1. gaseous Zn(allyl), name: (allyl)zinc: CCSD(T)//ωB97X-D3(BJ) (remark: not checked against measurements) vertical ionisation energy (VIE) 7.02 eV, IP_ad 6.96 eV, vertical first electron affinity 1.08 eV, adiabatic electron affinity E_ea 1.19 eV, vertical electron detachment energy of the anion 1.29 eV
2. gaseous MoHCl2, name: dichlorohydridomolybdenum: ωB97M-V//ωB97X-D3(BJ) (remark: not checked against measurements) vertical ionisation energy (VIE) 9.07 eV, IP_ad 8.84 eV, vertical first electron affinity 1.78 eV, adiabatic electron affinity E_ea 2.46 eV, vertical electron detachment energy of the anion 2.89 eV
3. gaseous HfCl3(OAc), name: (acetato)trichlorohafnium: ωB97M-V//ωB97X-D3(BJ) (remark: not checked against measurements) vertical ionisation energy (VIE) 11.33 eV, IP_ad 10.34 eV, vertical first electron affinity 0.36 eV, adiabatic electron affinity E_ea 0.88 eV, vertical electron detachment energy of the anion 2.35 eV
4. gaseous AlMePh, name: methyl(phenyl)aluminium: ωB97M-V//ωB97X-D3(BJ) (remark: not checked against measurements) vertical ionisation energy (VIE) 6.82 eV, IP_ad 5.93 eV, vertical first electron affinity 0.82 eV, adiabatic electron affinity E_ea 1.19 eV, vertical electron detachment energy of the anion 1.47 eV